With GGA-PBEsol, we obtain for a (11-20)-oriented hexagonal Al1 Cu1 surface (P-6m2) (t_film = 7.0 Å) a density of states within about 0.2 eV of the Fermi level of 0.312 states/eV per atom.